First-principles data

Within r2SCAN shifted to the HSE06 gap, GdBe2B4O8(BO3) (space group Pna2_1, orthorhombic) is found to have a refractive index at long wavelengths of 1.61, an electronic permittivity of 2.59, a refractive index at 589 nm of 1.62, a birefringence at long wavelengths of 0.015, a birefringence at 589 nm of 0.016 and a Abbe number of 93. Within r2SCAN, Ir2Ga (space group P2/m, monoclinic) is found to have an elastic constant (C46) of 16.6 GPa. Within r2SCAN+rVV10, La3ZnAlSe7 (space group P63) is found to have a volume of 25.9 Å³/atom. Within r2SCAN, Mn4FeCo3 (space group Immm, orthorhombic) is found to have a log moment slope with log volume of 0.59 and a hydrostatic bulk modulus of 150 GPa.